Calculated properties

Task: estimate the transition-state theory on PBEsol result for a single Mo adatom on the Cu(111) surface alloy with 25 at.% Cr in the outermost layer (remark: not checked against measurements; the search for paths was incomplete; a saddle lies slightly off the traced path; a lower route may have been missed; functionals disagree on its spin; the added element's arrangement is assumed; the prefactor is assumed, and may be tenfold off).
Answer: adatom-surface atom exchange rate per path at 25 °C 3.5e-12 s⁻¹, adatom-surface atom exchange rate per path at 100 °C 2.1e-07 s⁻¹, adatom-surface atom exchange rate per path at 250 °C 0.060 s⁻¹ and adatom-surface atom exchange rate per path at 400 °C 63 s⁻¹

Q: What does transition-state theory on RPBE with r2SCAN+rVV10's prefactor give for one adsorbed Ag atom on an Au(100) substrate (remark: the same calculation in r2SCAN+rVV10 missed its lab check on barriers; the prefactor is assumed, and may be tenfold off)?
A: The adatom-surface atom exchange rate per path at 25 °C is 1.9e+07 s⁻¹, the adatom-surface atom exchange rate per path at 100 °C is 2.1e+08 s⁻¹, the adatom-surface atom exchange rate per path at 250 °C is 3.1e+09 s⁻¹ and the adatom-surface atom exchange rate per path at 400 °C is 1.4e+10 s⁻¹.